hydroxylated α-Al2O3(0001) slab carrying 15.3 bridging OH groups per square nanometre, reaction O-H* + Al(iBu)3 → O-Al(iBu)2* + isobutane (first ligand exchange), cell area 1.37 nm² by RPBE//r2SCAN+rVV10 (remark: not checked against measurements) → energy of adsorption of the unreacted species (exothermic taken as negative) 0.58 eV, reaction energy from separated reactants to separated products -1.48 eV, energy of the separated products relative to the separated reactants for the best site identified -1.60 eV, energy of reaction with all products still adsorbed, relative to the isolated reactants -1.22 eV, ΔE_des (gaseous product) -0.26 eV
HCOOH* → CHOH* + O* on Mo(321) precovered with 10.8 F/nm², supercell area of 1.11 nm² by r2SCAN+rVV10//rev-vdW-DF2 (remark: not checked against measurements) → ΔE_rxn (species adsorbed separately) -0.64 eV
the reactant complex of the gas-phase reaction Ti(N(CH3)2)4 + SiH3NHSiH3 → Ti(N(SiH3)2)(N(CH3)2)3 + HN(CH3)2, singlet; second reactant: a molecular model of an imide bridge; surface modeled: silicon nitride by ωB97X-D3(BJ) → entropy with respect to the infinitely separated reactants (298 K, 1 bar) -162.5 J/(mol K), sum of Hirshfeld charges on the atoms of the first reactant 0.09 e
wurtzite aluminum nitride, B(Al)–N(i), charge +2, Cs symmetry, local vibrational mode: the 5th highest of 5, in a phonon gap by r2SCAN → proportion of the vibrational mode's kinetic energy localised on the boron of the defect 0.11, fraction of the mode's kinetic energy on a nearby Al atom (larger contribution of 2 such atoms) 0.09, proportion of the vibrational mode's kinetic energy carried by an N neighbour 1.47 Å away from the B of the defect (greater share of 2 such neighbours) 0.07, fractional contribution to the mode's kinetic energy from the smaller contributor of 2 nitrogen atoms 1.47 Å from the defect's boron 0.07, normalised kinetic energy distribution (KED) weight of the Al atom contributing less to the mode out of 2 nearby 0.07, fraction of the mode's kinetic energy on an N atom 1.42 Å from the defect N (larger fraction of 2 such atoms) 0.05
gas-phase dissociative electron attachment e⁻ + ZrF4(NCMe) → ZrF3(NCMe)⁻ + F, NCMe: acetonitrile by PBE0-D3(BJ)//ωB97X-D3(BJ) (remark: not checked against measurements) → thermodynamic threshold energy at 0 K 4.00 eV
bulk SiGe (F-43m) in which 1.56% of the germanium sites are occupied by sulfur (impurity density 3.7×10²⁰ cm⁻³), ordered alloy, periodic neutral dopants on -43m-symmetry sites, pristine r2SCAN cell, no SOC by r2SCAN (remark: not checked against measurements; another form is close in energy, and other methods may prefer it; its carriers are neither clearly free nor bound) → dopant-induced VB edge shift (host-core reference) -0.045 eV, unfolded weight at the valence band edge E_v 97 %, atom-projected weight of S at the valence band edge E_V 0.6 %
H transfer from adsorbed HCOOH to the surface, leaving adsorbed COOH, on Rh(211) already bearing 1.7 MeCp ligands per square nanometer, supercell area of 1.78 nm² by RPBE//rev-vdW-DF2 (remark: the layer has a lower arrangement that the search missed; no saddle, as the path falls straight to the products) → energy of the highest point on the proposed path relative to the adsorbed reactant 0.12 eV, energy at the proposed path's maximum minus that of the non-interacting adsorbed products 1.02 eV
an extra Rh atom in amorphous ZrSiO4, mean over cells' lowest sites by PBEsol on r2SCAN geometries (remark: not checked against measurements; a learned potential made the glass) → transition level (3+/1+) above E_v 1.13 eV, transition level (1+/1-) above E_v 2.74 eV
2H-phase WS2 (P63/mmc) with 4.17% Zr-for-W substitution (dopant concentration 7.7×10²⁰ cm⁻³), neutral dopants periodically arranged in the layered bulk, cell fixed to the undoped r2SCAN+rVV10 one, spin-orbit interaction omitted by r2SCAN on r2SCAN+rVV10 geometries (remark: not checked against measurements) → calculated energy gap of the pure host crystal 1.149 eV
reaction Al(CH3CH(CH2)CH3)(iPr-amd)* → Al(iPr-amd)* + CH3CH(CH2)CH3* on Al-terminated Ni2Al3(10-11), iPr-amd: N,N'-diisopropylacetamidinate by rev-vdW-DF2 (remark: this method puts whole depositions too far uphill) → ΔE_rxn (species adsorbed separately) 0.27 eV
alpha-quartz silicon dioxide, Ge(Si)–Li(i), charge 0, spin 1/2, about C1 symmetry, nucleus: O with 1 Si at 1.60 Å and 1 Ge at 1.78 Å, 1.78 Å from the atom with the most spin by DD-PBE0 on HSE06 geometries (remark: this charge is never the stable one) → ¹⁷O A_iso -69.3 MHz, A_dip(¹⁷O) (A∥ = A_iso + 2A_dip) -11.2 MHz, ¹⁷O quadrupolar coupling constant C_Q -5.83 MHz, local spin population from Voronoi analysis 0.066 electrons
intragranular diffusion of Cu in bulk Al by RPBE (remark: the same calculation in r2SCAN missed its lab check) → energy of Cu in the substitutional position above its ground-state configuration there 0.00 eV, E(Cu_Al + V_Al pair) − E(most stable Cu state there) 0.64 eV
O vacancy with added NH near the interface of amorphous Al2O3 on ZnO(11-20), 0.5 Å into the a-Al2O3 from interface 1 by HSE06 (remark: one site in one model; a lower structure may be missing; not checked against measurements) → energy released on binding a free NH radical, E_F at the CBM of ZnO 4.06 eV
gaseous WH6, name: tungsten hexahydride by binary-encounter-Bethe (BEB) theory on G0W0 levels//ωB97X-D3(BJ) (remark: not checked against measurements) → electron-impact TICS at 12 eV 0.242 Å², electron-impact TICS at 15 eV 1.80 Å², electron-impact TICS at 20 eV 4.26 Å², electron-impact TICS at 30 eV 7.03 Å², electron-impact TICS at 50 eV 8.67 Å², electron-impact TICS at 70 eV 8.80 Å²
single-layer h-BN, reaction H2O → OH* + H* (dissociative adsorption), cell area 1.35 nm² by r2SCAN+rVV10 (remark: this method missed its lab check on barriers) → energy barrier relative to the adsorbed reactants 1.53 eV, TS energy relative to isolated reactants 1.38 eV, ΔE‡_rev 0.28 eV, overall activation energy (maximum energy increase from any state to any later state) 1.53 eV
diamond cubic silicon, Au(Si)–Si(i), spin-polarized, total moment 1 μB at charge state 0 and 0 μB at charge state -1, not the lowest-energy structure but a metastable one at charge state 0 by r2SCAN (remark: it has rearranged away from the named sites; one charge is never the lowest (negative U)) → ΔQ (0/-1) 16.89 amu^½ Å, largest atom displacement on changing charge state, 0/-1 1.14 Å